| Compound | Symmetry | Theory | Average atomic basin volume of neodymium from Bader analysis [Å3] | Average atomic basin volume of cobalt from Bader analysis [Å3] | Average atomic basin volume of phosphorus from Bader analysis [Å3] |
|---|---|---|---|---|---|
| Co<sub>5</sub>NdP<sub>3</sub> | No. 62 | r²SCAN | 16.2 | 10.6 | 14.3 |